Simulation summary

According to vdW-DF3-opt2, Zr4SnC2Se (space group P-6m2) has a DOS near EF (about ±0.2 eV) of 0.361 states/eV per atom.

At the r2SCAN level, Sc4Pd3In (space group R-3m) shows a DOS near EF (about ±0.2 eV) of 0.552 states/eV per atom, a VRH shear modulus G of 37.07 GPa, a Hill-averaged Young's modulus of 99.68 GPa, a stiffness matrix element C11 of 158.0 GPa, a stiffness matrix element C12 of 89.27 GPa and a stiffness matrix element C13 of 73.87 GPa.

At the PBEsol level, Pt2Al3 (space group P63/mmc) shows a DOS near EF (about ±0.2 eV) of 0.415 states/eV per atom, a stiffness matrix element C11 of 132.1 GPa, a stiffness matrix element C12 of 143.0 GPa, a stiffness matrix element C13 of 127.3 GPa, a stiffness matrix element C33 of 227.1 GPa and a stiffness matrix element C44 of 66.75 GPa.

According to HSE06+D3(BJ), Hf3SSe3Te2 (space group P3m1) has a DOS near EF (about ±0.2 eV) of 0.076 states/eV per atom.

At the r2SCAN level, MgHg2ZnTe4 (space group R3m) shows a DOS near EF (about ±0.2 eV) of 0.451 states/eV per atom.

According to r2SCAN, Cs2MoBr5I (space group I4mm) has a DOS near EF (about ±0.2 eV) of 0.629 states/eV per atom, a spin polarization ratio near the Fermi energy of 100 % and a largest single-site spin moment (m_max) of 1.802 Bohr magnetons.

At the MS2 level, titanium(IV) selenide (TiSe2) (space group P42/mnm) shows a DOS near EF (about ±0.2 eV) of 0.126 states/eV per atom.

At the LDA level, TaVSe4 (space group P2/m) shows a DOS near EF (about ±0.2 eV) of 0.577 states/eV per atom, a spin polarization ratio near the Fermi energy of 12.70 % and a largest single-site spin moment (m_max) of 0.870 Bohr magnetons.

According to LDA, HfTiCu3 (space group P4mm) has a DOS near EF (about ±0.2 eV) of 0.540 states/eV per atom, a spin polarization ratio near the Fermi energy of 0.86 % and a largest single-site spin moment (m_max) of 0.237 Bohr magnetons.

At the PBEsol level, Rh3IrAl4 (space group P4/mmm) (at 2.5 GPa) shows a DOS near EF (about ±0.2 eV) of 0.285 states/eV per atom.

According to PBEsol, rock-salt CdTe (space group Fm-3m) (+1.5% biaxial strain in the (110) plane, other dimensions held) has a DOS near EF (about ±0.2 eV) of 0.487 states/eV per atom, an average vF of 5.672 10⁵ m/s, a total energy per atom referenced to zero strain of 3.999 meV atom⁻¹ and an average in-plane normal stress (+ tensile, − compressive) of 1.738 GPa.

At the PBEsol level, Sc3RuGa2Zn3 (space group P-62m) shows a DOS near EF (about ±0.2 eV) of 0.888 states/eV per atom, a VRH shear modulus G of 34.75 GPa, a Hill-averaged Young's modulus of 93.29 GPa, a stiffness matrix element C11 of 131.9 GPa, a stiffness matrix element C12 of 74.99 GPa and a stiffness matrix element C13 of 85.39 GPa.

According to r2SCAN+rVV10, MoSTe (space group P3m1) has a DOS near EF (about ±0.2 eV) of 0.350 states/eV per atom.

According to r2SCAN, VMo7 (space group P4/mmm) has a DOS near EF (about ±0.2 eV) of 0.513 states/eV per atom.

According to SCAN+rVV10, Hf3B2N (space group P-3m1) (-1.2% uniaxial strain along [0001]) has a DOS near EF (about ±0.2 eV) of 0.240 states/eV per atom.

According to LDA, Sr2FeTaO6 (space group P4/mmm) has a DOS near EF (about ±0.2 eV) of 0.267 states/eV per atom, a spin polarization ratio near the Fermi energy of -44.99 % and a largest single-site spin moment (m_max) of 3.130 Bohr magnetons.